Simulation summary

Compound, Symmetry, Case, Theory, Remark, Result, experiment
WO3, No. 60, -, HSEsol, -, theoretical least direct gap 2.74 eV; density 7.17 g/cm³, "density 7.16 g/cm³ (rhombic); WO3 (P21/c): smallest direct gap 3.5 eV (direct optical gap, photoelectrochemical)"
BeV2O6, No. 2, element: O, r2SCAN+U, -, energy of a vacancy of O in a face 4.96 eV, -
Ba15GdMnSc15O40, No. 1, (010) face, r2SCAN, -, surface energy 0.98 J/m2, -
Ti5NbC6, C2/m, (10-1) surface, r2SCAN, -, surface energy 1.68 J/m2, -
La4Re6O19, No. 197, -, r2SCAN+rVV10, -, largest atomic moment 0.35 μB; magnetisation 0.00 T; size of the spin polarisation at Fermi level 0.00 %; lead of parallel spins over the best other order -5 meV per magnetic atom, -
LiScHf4Zr15O39, No. 1, v_Zr⁰, r2SCAN, -, change of the net moment by a vacancy 0.00 μB, -
Cu3WAsSe3, No. 28, -, r2SCAN, -, energy of formation -0.29 eV/atom, -
Y8Al3N6, P-3m1, -, r2SCAN, -, shear modulus 89 GPa; Young's modulus 216 GPa, -
Nb2PSe2, P21/m, (10-1) surface, r2SCAN, -, surface energy 0.44 J/m2, -
KBa8Cu8P8, P2/m, -, r2SCAN+rVV10, -, net moment 0.00 μB/atom, -
Ti2CS, No. 194, "(0001) face, slab: large", the study of adsorption in BEEF-vdW (on RPBE's structures), -, spread of the adsorption energy of H over BEEF-vdW's ensemble 0.15 eV, -
Cs2BaSrSi2Te6, C2, -, r2SCAN, -, energy of formation -1.14 eV/atom, -
Mn3Pd6Pb, No. 123, -, r2SCAN, -, energy of formation -0.45 eV/atom, -
YAl3C3, No. 160, -, r2SCANh, -, net moment 0.00 μB/atom, -
TmCo2Si2, No. 139, -, r2SCAN, 4f moments left out, net moment 0.00 μB/atom, -
CdTe, No. 205, -, r2SCAN, -, electronic permittivity by r2SCAN 9.70, "CdTe (phase not stated): electronic permittivity 7.2 (single crystal, 80 K, polished on pitch, infrared reflectivity)"
KTeF5, P4/nmm, -, HSE06, -, theoretical least direct gap 6.66 eV; theoretical band gap with spin-orbit coupling 6.55 eV, -
CdIn2SnN4, No. 7, -, r2SCAN+rVV10, -, energy of formation -0.04 eV/atom, -
Ca5Pd2, No. 15, -, r2SCAN, -, shear modulus 15 GPa; Young's modulus 39 GPa, -
Li2CaMg2HfN4, No. 164, -, HSE06, -, theoretical band gap 1.99 eV, -
Hf2CN, No. 227, -, r2SCAN, -, volume 12.1 Å³/atom, -
AlTa2O6, No. 136, -, r2SCAN, -, density 8.36 g/cm³; energy above competing phases 34 meV/atom; cohesive energy 7.13 eV/atom, -
Ca2Pb2Mg2WTeO12, No. 1, -, r2SCAN+rVV10, -, bulk modulus 144 GPa, -
ZrSn3O8, No. 65, (010) face, r2SCAN, -, ionization energy 7.67 eV, -
Li2ZrN2, No. 186, -, r2SCAN, -, density 4.25 g/cm³; cohesive energy 4.82 eV/atom, -
PdAl2Br8, C2/m, -, HSE06, -, theoretical least direct gap 2.75 eV, -
Fe5Co4, No. 139, (112) face, r2SCAN, -, surface energy 2.81 J/m2, -
Ti2C, No. 164, -, r2SCAN, -, bulk modulus 144 GPa, -
NaSnSi3P4, C2/m, -, HSE06, -, theoretical least direct gap 1.68 eV, -
TeO3, Im-3, -, HSE06, -, energy of formation -0.75 eV/atom, "TeO3 (R-3c): formation enthalpy -83.6 kcal/mol, or -0.906 eV/atom"
Pt11Ge6, No. 21, (131) face, r2SCAN, -, surface energy 0.99 J/m2, -
CsRhGeSeS3, No. 148, elements: metals, r2SCAN, -, energy of the cheapest swap of two unlike atoms 2.23 eV, -